Computed values

Formula  System  Theory  Remark  Result
clean Ir(111)  Nb atom (bonded to 5 Cl, and to 3 Ir of the surface) of intact adsorbed NbCl5, coverage = 0.98/nm2  r²SCAN ΔSCF on r²SCAN+rVV10 geometries  its lab check passed, but had no case like this; its calibration, in a metal, may not carry over; less sure for a transition metal in a compound  Nb 3d5/2 core-level binding energy relative to EF (calibrated against one experimental peak) 204.83 eV
α-cristobalite SiO2(101) with OSiMe3 and OH coverages of 2.4 and 2.4 nm⁻²  Nb atom (bonded to 5 Cl, and to O of the surface) of intact adsorbed NbCl5, coverage = 0.61/nm2  PBEsol ΔSCF on r²SCAN+rVV10 geometries  its lab check passed, but had no case like this; one of several forms of this termination; its calibration, in a metal, may not carry over; less sure, as electrons probably drifted into a level that the hole pulls down; less sure for a transition metal in a compound  Nb 3d5/2 core-level binding energy (CLBE, from the surface's pre-adsorption vacuum level, aligned to one measured peak) 212.34 eV